{"formula": "GaScZn3O6", "sg": "No. 160", "xc": "PBE0", "DFT-PBE0 energy gap Eg [eV]": 4.11}